Simulation summary

At the r²SCAN level, largely disordered Sc₃Pt on an a-HfSiO₄ substrate, with 2 O/nm² at the interface (remark: a learned potential made the glass; this method failed its lab check) shows an effective workfunction Φ_eff of 3.563 eV.